First-principles data

## antiperovskite ErRh₃C
PBE results
magnetic moment per atom: 0.56 μ_B/atom

## orthorhombic NiGe
PBEsol results
mean density of states in a window of roughly ±0.2 eV centred on EF: 0.323 states/eV per atom

## RuNiCl₆, isolated sheet, +1% biaxial strain in its plane
PBEsol results
EA: 5.90 eV

## wurtzite MgTe, +2% biaxial strain in the (0001) plane, other dimensions held
LDA results
strain energy: 6.660 meV per atom
mean in-plane stress σ∥ (positive = tensile): 1.626 GPa

## La₃CoPbO₈ in #63
PBE+U results
cell parameter a: 5.968 Å
length of lattice vector b: 17.96 Å
lattice constant c: 7.682 Å

## RuNiAg in #42, on the lattice of RuNiCu
PBE results
mean density of states in a window of roughly ±0.2 eV centred on EF: 1.332 states/eV per atom
⟨vF⟩: 2.753 10⁵ m/s

## Fe₄Co₃Ni in #25, +2% biaxial strain in the (010) plane
WC results
magnetic moment per atom: 1.90 μ_B/atom

## Na₆CS in #166
PBEsol results
formation energy: 0.25 eV atom⁻¹

## NiPtSe₂ in #164
TPSS results
calculated energy band gap: 0.00 eV

## K₂HF in #123, +2% biaxial strain in the (110) plane
r²SCAN results
remark: without LO-TO splitting
highest Γ-point phonon frequency: 642 cm-1

## TiVO₄ in #31
revTPSS results
calculated energy band gap: 0.18 eV

## RuPd₃Si₈ in #12, at 4.5 GPa
PBEsol results
cell parameter a: 13.32 Å
length of lattice vector b: 4.020 Å
lattice constant c: 6.884 Å
density: 5.919 g/cm^3
mean nearest-neighbour distance: 2.419 Å
mean distance d_avg of the 8 nearest atoms from the Pd site: 2.462 Å